Simulation summary

| Compound | Space group | System | Method | Result |
|---|---|---|---|---|
| α-SnSe | Pnma | biaxially strained by -1.6% in the (100) plane | rev-vdW-DF2 | lowest zone-center optical phonon frequency (negative if imaginary) 27.62 1/cm |
| α-Zr | P6_3/mmc | - | GGA-PBE | lowest zone-center optical phonon frequency (negative if imaginary) 76.23 1/cm |
| Cd2Sn2SSe3 | R3m | - | PET-MAD-S 1.6 (machine-learned potential) | lowest zone-center optical phonon frequency (negative if imaginary) 31.26 1/cm |
| LaPd2Si3 | P6/mmm | using the LaPd2Ga3 cell parameters | PET-OMat-S (machine-learned potential) | lowest zone-center optical phonon frequency (negative if imaginary) 30.37 1/cm |
| PdCo2Si6 | P-3m1 | - | PET-OMat-S (machine-learned potential) | lowest zone-center optical phonon frequency (negative if imaginary) 74.94 1/cm |
| TaCo2Al | P4/mmm | - | SevenNet-0 (machine-learned potential) | lowest zone-center optical phonon frequency (negative if imaginary) 90.37 1/cm |
| Li4Na2HgPb | P4/mmm | - | BLYP | lowest zone-center optical phonon frequency (negative if imaginary) 42.38 1/cm |
| HfZrS2Se2 | P-3m1 | biaxially strained by +2% in the (0001) plane, cell otherwise fixed | PET-OMAD-S+D3(BJ) (machine-learned potential) | lowest zone-center optical phonon frequency (negative if imaginary) 30.60 1/cm |
| ZrWO4F2 | Pmmm | - | PET-OMAD-S (machine-learned potential) | lowest zone-center optical phonon frequency (negative if imaginary) -208.6 1/cm |
| La2Ag3Cu3Al4 | Amm2 | - | PET-OMAD-S (machine-learned potential) | lowest zone-center optical phonon frequency (negative if imaginary) 64.35 1/cm |
| CuIn2Al3O8 | Cm | - | MACE-MPA-0 (machine-learned potential) | lowest zone-center optical phonon frequency (negative if imaginary) 59.00 1/cm |
| Cu6PbSb | P4/mmm | - | MACE-MPA-0 (machine-learned potential) | lowest zone-center optical phonon frequency (negative if imaginary) 38.74 1/cm |
| Ge2Si | I-4m2 | biaxially strained by +2% in the (001) plane | r²SCAN | lowest zone-center optical phonon frequency (negative if imaginary) 93.68 1/cm |
| ordered Ge0.8Sn0.2 | I-4m2 | - | GGA-PBEsol | lowest zone-center optical phonon frequency (negative if imaginary) 44.08 1/cm |
| CdZnGa4O8 | F-43m | at a pressure of 20 GPa | GGA-PBEsol | lowest zone-center optical phonon frequency (negative if imaginary) 120.6 1/cm; orientationally averaged electronic relative permittivity ε_r,∞ 4.121; polarization-averaged long-wavelength refractive index 2.030; birefringence (n_e − n_o) 0.000 |
| Pb2ZrTiO6 | I4/m | - | BLYP | lowest zone-center optical phonon frequency (negative if imaginary) -104.3 1/cm |
| YSc2InN4 | I-4m2 | -2% uniaxial strain along [110] | GGA-PBEsol | lowest zone-center optical phonon frequency (negative if imaginary) 140.0 1/cm |
| Ge4Sn2S4TeSe | Amm2 | - | PET-OMAD-S (machine-learned potential) | lowest zone-center optical phonon frequency (negative if imaginary) -141.6 1/cm |
| CdHg2S3 | C222 | - | MACE-MPA-0 (machine-learned potential) | lowest zone-center optical phonon frequency (negative if imaginary) 22.87 1/cm |
| cubic K2SnBr6 | Fm-3m | -1.5% biaxial strain in the (110) plane | GGA-PBE | lowest zone-center optical phonon frequency (negative if imaginary) -32.89 1/cm |
| Co9Ag2Cu | Pm | - | EAM (force field) | lowest zone-center optical phonon frequency (negative if imaginary) 71.50 1/cm |
| Cd4SSeTe2 | Pm | - | GGA-PBEsol | lowest zone-center optical phonon frequency (negative if imaginary) 24.05 1/cm |
| Ca4BiAs | I4mm | - | PBE+D3 | lowest zone-center optical phonon frequency (negative if imaginary) 67.95 1/cm |
| Ge2ZrSiO6 | Pmm2 | - | SevenNet-0 (machine-learned potential) | lowest zone-center optical phonon frequency (negative if imaginary) -272.6 1/cm |
| Cu3HgC | Pm-3m | biaxially strained by +2.4% in the (001) plane, cell otherwise fixed | GGA-PBE | lowest zone-center optical phonon frequency (negative if imaginary) 72.58 1/cm |
| ThTc2Si2 | I4/mmm | biaxially strained by -0.8% in the (001) plane | GGA-PBEsol | lowest zone-center optical phonon frequency (negative if imaginary) 98.14 1/cm |
| Cu4In3AlO8 | P2/m | - | GGA-PBEsol | lowest zone-center optical phonon frequency (negative if imaginary) 45.78 1/cm |
| ordered Sn0.5Si0.5O2 | Cmmm | shear strain of +5.4% between the [100] and [001] directions | CHGNet 0.3.0 (machine-learned potential) | lowest zone-center optical phonon frequency (negative if imaginary) 119.8 1/cm |
| ordered AlAs0.5Sb0.5 | P-4m2 | biaxially strained by +2% in the (001) plane | SevenNet-l3i5 (machine-learned potential) | lowest zone-center optical phonon frequency (negative if imaginary) 81.52 1/cm |
| ordered Sc0.5In0.5N | P3m1 | biaxially strained by +1.5% in the (0001) plane | GGA-PBEsol | lowest zone-center optical phonon frequency (negative if imaginary) 128.5 1/cm; orientationally averaged electronic relative permittivity ε_r,∞ 7.101 |
| ScYAlN3 | Imm2 | - | SevenNet-l3i5 (machine-learned potential) | lowest zone-center optical phonon frequency (negative if imaginary) -215.4 1/cm |
| hcp Cs | - | - | PET-OMAD-S (machine-learned potential) | lowest zone-center optical phonon frequency (negative if imaginary) 22.74 1/cm |